{"formula": "hafnium(IV) carbide", "sg": "Fm3̄m, cubic", "case": "Cd diffusing by the vacancy mechanism, replacing carbon, with a carbon-site vacancy as its partner", "xc": "r2SCAN meta-GGA", "magnetic moment of Cd (in the lowest state) [μB]": 0, "relaxation volume (in the lowest state) [Å³]": 17.8, "shortest Cd-Hf distance (in the lowest state) [Å]": 2.59, "shortest Cd-C distance (in the lowest state) [Å]": 3.27}
{"formula": "Hf", "sg": "P63/mmc", "case": "Cd on Hf's site", "xc": "r2SCAN meta-GGA", "magnetic moment of Cd [μB]": 0, "relaxation volume [Å³]": -2.3, "shortest Cd-Hf distance [Å]": 3.13}